{"compound": "Co₄MnVGe₂", "space_group": "Amm2, #38", "method": "r²SCAN", "magnetic moment [μ_B/atom]": 1.00}
{"compound": "Tl6Ti2O6S", "space_group": "P21/m", "method": "r²SCAN+rVV10", "B0 [GPa]": 22}